DFT-HSE06 gives copper(I) hexafluoroarsenate (Fm-3m) a calculated bandgap energy of 1.02 eV.
r²SCAN+rVV10 gives SrLaAgSe3 (Pnma) a La-site Vzz of 2.92 ×10²¹ V/m², a ηQ(La) of 0.64, a magnitude of the La quadrupole coupling constant of 14.6 MHz and a highest La NQR frequency of 2.99 MHz.
r²SCAN+rVV10 gives Rb3TaTe2Se2 (Fmm2) a DOS effective mass md* of the conduction band of 1.1 m_0, an effective density of states in the conduction band at 300 K of 2.9e+19 cm^-3, an energy difference between the first and second conduction bands of 0.14 eV, an effective mass of holes of 1.1 m_0, a DOS effective mass m*_DOS (holes) of 1.2 m_0 and an effective density of states in the valence band at 300 K of 3.3e+19 cm^-3.
DFT-r2SCAN gives silver diphosphide (C2/m) an Ag-site Vzz of -13.8 ×10²¹ V/m² and a ηQ(Ag) of 0.22.
DFT-HSE06 predicts that Ca2NiN2 (C2/m) has a calculated smallest direct gap of 1.86 eV.
DFT-r2SCAN predicts that Ca2Ir2Ge2C (C2/m) has a G-modulus of 48.7 GPa, a Young modulus of 123 GPa, a Poisson ratio (ν) of 0.27, a ρ of 8.11 g/cm³, a bulk modulus −V(∂P/∂V) of 86.9 GPa and an A^U of 0.71.
r²SCAN+rVV10 predicts that UHIBr (R3m) has a calculated smallest direct gap of 0.99 eV and a calculated Eg (with SOC) of 0.86 eV.
r²SCAN+SOC predicts that FeNi2Rh3 (Cmmm) has a MCA constant of 1.69 MJ/m³, an E_MCA of 0.27 meV per magnetic atom, an anisotropy field of 3.7 T, a magnetic hardness parameter κ of 1.27, an upper limit of the energy product of 264 kJ/m³ and a magnetization due to electron spin of 1.15 T.